Simulation summary

- Zn2Sn2As3P [C2], (20-1) surface: r²SCAN+rVV10 (remark: may be polar) specific surface energy 0.99 J/m2
- (010)-oriented argyrodite Ag8GeS6 surface: r2SCAN (remark: perhaps lowered by a distortion) specific surface energy 0.35 J/m2
- (102)-oriented tetragonal LiZn2InTe4 surface [I-42m]: r²SCAN+rVV10 specific surface energy 0.44 J/m2
- NdGeSi [Imma], (013) surface: r2SCAN specific surface energy 0.70 J/m2